First-principles data

- a shorted capacitor of wurtzite Ga0.67Sc0.33N (0001) between Si-ended CoSi2(111) electrodes, 8 cation planes thick, ordered alloy with zigzag chains of the rarer cation, fluorite-type CoSi2 strained to fit the film, abrupt single-domain model: r2SCAN+rVV10 (remark: not checked against measurements) out-of-plane polarisation at the film centre normalised to the bulk value 103 %
- short-circuited Zr(0001)/HfO$_2$(001)/Zr(0001) capacitor with a polar Pca2_1 film, 8 cation planes thick, hcp Zr strained to fit the film, abrupt single-domain model, polarization counted from cubic fluorite: r2SCAN+rVV10 (remark: not checked against measurements; the electrode is strained by up to 7.1%; an electrode reconstructed) out-of-plane polarisation at the film centre normalised to the bulk value 104 %
- shorted capacitor of tetragonal (P4mm) BaTiO3 (001) on SrO-ended SrRuO3(001) and under TiN(001), 17 cation planes thick, ending in TiO2, cubic perovskite SrRuO3 and rock-salt TiN strained to fit the film, abrupt single-domain model, polarized away from the top interface: r2SCAN+rVV10 (remark: not checked against measurements; the top electrode is strained by up to 6.1%; a band edge is near the Fermi level in r2SCAN+rVV10, so carriers may spill into the film) out-of-plane polarisation at the film centre normalised to the bulk value 100 %